Calculated properties

Compound & Space group & System & Method & Remark & Result & experiment \\
\hline
Mg$_{24}$Zn$_{4}$Ni$_{3}$SnO$_{32}$ & I4/mmm & (103) facet & DFT-r2SCAN & perhaps lowered by a distortion & specific surface energy 1.4 J m⁻² & - \\
Ba$_{3}$Cr$_{2}$S$_{6}$ & R$\bar{3}$c & - & DFT-HSE06 & - & theoretical E$_{g}$ (direct) 2.16 eV; calculated density 4.51 g/cc; energy relative to competing phases 40 meV/atom & - \\
rocksalt TiC & Fm$\bar{3}$m & - & r2SCAN+rVV10 & - & calculated density 4.93 g/cc; energy relative to competing phases -54 meV/atom; cohesive energy of the solid 7.33 eV per atom; density of states at the Fermi energy 0.12 per eV per atom & density = 4.92 g/cm³ (298 K), cohesive energy = 7.07 eV per atom (NaCl-type) \\
Sr3Zr2O7 & Cmc21 & - & DFT-r2SCAN & - & atomic volume 15 Å3/atom & - \\